Calculated properties

formula; symmetry; theory; lowest optical phonon at the zone centre (negative if imaginary) [cm⁻¹]
PbAlSc₃; Pm-3m; DFT (LDA); 17.05